DFT results

- (110) surface of silicon with every outermost atom terminated by a single hydrogen atom, etch step (*Si)(*SiH)SiF2 → the surface without it + SiF2(g) (SiF2 leaving; once the site has reacted with 1 HF), 1.25 nm² cell: HSE06-D3(BJ)//r2SCAN+rVV10 (remark: its k-points omit Γ, so the gap may be too wide) calculated pre-reaction bandgap of the thin slab with surface states 2.49 eV, highest occupied level of the slab relative to the vacuum level before reaction -5.75 eV, lowest unoccupied level of the slab relative to the vacuum level before reaction -3.26 eV, calculated E_gap (thin slab, incl. surface states, TS) 1.57 eV, calculated band gap Eg of the thin slab after reaction (surface states included, any gas-phase product removed) 2.29 eV, E_HOMO − E_vac of the slab (after the step, any gaseous product desorbed) -5.56 eV
- a-SiO2 slab carrying 1.4 free OH per nm² of surface, etch step (*O)2SiF2 + HF(g) → (*O)SiF3 + *OH (HF breaking the Si-O back bond; once the site has reacted with 1 HF), at the Si that starts bonded to F at 1.58, F at 1.58, O at 1.59 and O at 1.60 Å, whose 1.60 Å bond breaks, 1.45 nm² cell: HSE06-D3(BJ)//r2SCAN+rVV10 (remark: one patch of a glass that a learned potential made; one site of one small amorphous model; the surface is metastable, as it has a lower form) calculated pre-reaction bandgap of the thin slab with surface states 7.01 eV, highest occupied level of the slab relative to the vacuum level before reaction -9.08 eV, lowest unoccupied level of the slab relative to the vacuum level before reaction -2.07 eV, calculated E_gap (thin slab, incl. surface states, TS) 6.98 eV, calculated electronic band gap of the product-adsorbed thin slab, with surface states included 7.09 eV